Calculations on a substitutional P impurity at the O site in BaW4O12 in #229 (1-in-24 replacement) with r²SCAN+D3(BJ) yield a DOS within ~0.4 eV of E_F of 0.179 states/eV per atom.
Calculations on a substitutional N impurity at the O site in KBaTa2O6 in #139 (1-in-18 replacement) with r²SCAN yield a DOS within ~0.4 eV of E_F of 0.150 states/eV per atom.
With WC, we obtain for the (110) surface of MgCu5 in C2/m (10.0 Å film) an electron work function of 4.4 eV.
Calculations on Hf2NbVN4 in #8 with PET-OMat-S (machine-learned potential) (remark: without LO-TO splitting) yield a highest-frequency Γ mode without LO–TO splitting of 646 1/cm.
With rVV10, we obtain for a substitutional Sb impurity at the Se site (site 4 of 5) in ordered Sn0.5Ge0.5S0.375Se0.625 in #6 (1-in-10 replacement) a calculated largest energy gap near the Fermi level of 0.610 eV and a calculated HOMO-LUMO energy gap ΔE_HL of 0.000 eV.
With r²SCAN, we obtain for HfTi2C2N (1 1 0) in #107 (4.4 Å thick film) an electron work function of 3.0 eV.
With TASK, we obtain for the (110) surface of CaYIr in F-43m (7.1 Å film) an ionization energy of 2.5 eV.
Calculations on a neutral B interstitial in SrPdSb in P63/mmc (24-atom cell) with LAK (remark: doubtful) yield a DOS within ~0.4 eV of E_F of 0.294 states/eV per atom.
Calculations on DyAgSi in P-62m with v2-sregTM yield a DOS within ~0.2 eV of E_F of 1.766 states/eV per atom, a spin polarisation of the electronic states near the Fermi level of -81.22 % and a largest on-site spin moment of 4.629 μ_B.
With r²SCAN, we obtain for the (10-11) surface of YMn6Ge6 in P6/mmm (7.7 Å film) a magnetic moment per atom of 1.6 μ_B/atom.
Calculations on aluminum niobate (0 0 1) in #13 (4.9 Å thick film) with PBEsol yield an ionization energy of 6.9 eV.
Calculations on In2BiTe (0 0 1) in #63 (12.3 Å thick film) with HSEsol+SOC (remark: doubtful: this k-mesh is coarse for a metal) yield a conduction band minimum below the vacuum level of 4.0 eV.
With PET-OMAD-S+D3(BJ) (machine-learned potential), we obtain for a sheet of HfSnS4 in C2/c (2 layers) an energy of cleavage of 0.6 J/m^2.
With r²SCAN+rVV10, we obtain for a freestanding sheet of BiTe2 in #12 (1 ML) an electron effective mass of 0.19 mₑ.
Calculations on Ti3Mo3Ge2Si (10-10) in #189 (18.1 Å thick film) with HSE06 yield a calculated VBM–CBM gap of 0.0 eV.
With vdW-DF-cx, we obtain for ordered Mg0.5Cd0.5S0.5Se0.5 in #8 an electron effective mass of 0.17 mₑ.
Calculations on a neutral Ba vacancy in BaSrPt in #156 (supercell size: 27 atoms, reference: pure elements) with rMS-RPBEl (remark: doubtful: it includes the strain energy of another functional's geometry) yield a defect formation energy of 2.4 eV.
Calculations on the (110) surface of Fe2PtPd in P4/mmm (9.5 Å film) with HSE06 (remark: doubtful: the run may have ended in a false, metastable or unconverged electronic or spin state) yield an electron work function of 4.6 eV.
Calculations on Ag3PS3 in R3c with r²SCAN yield a mass density of 5.056 g/cc, an average nearest-neighbor distance of 2.267 Å, an a of 10.45 Å, a cell length c of 9.395 Å and a mean bond length at the P site for 3-fold coordination of 2.143 Å.
Calculations on a neutral H interstitial in Y3Pt12Ga in P4/mmm (32-atom cell, from the pure elements) with PBEsol yield a defect formation energy of -0.1 eV.
Calculations on Ti4InGeC2 in #187 with N12 (remark: doubtful: it includes the strain energy of another functional's geometry) yield a formation energy of -0.8 eV per atom.
Calculations on a neutral B vacancy in V5B2C in #140 (supercell size: 32 atoms, reference: pure elements) with r²SCAN yield a defect formation energy of 3.4 eV.
With optB88-vdW, we obtain for a substitutional As impurity at the Te site (site 2 of 4) in Cd7Se3Te4 in #1 (1-in-8 replacement) (remark: doubtful: it includes the strain energy of another functional's geometry) an energy of substitution of 1.4 eV.
Calculations on In5AlAs4Sb2 in Pm with PET-OMAD-S (machine-learned potential) yield a polycrystalline shear wave velocity of 2.094 km s⁻¹ and an elastic Debye temperature θ_D of 225.7 K.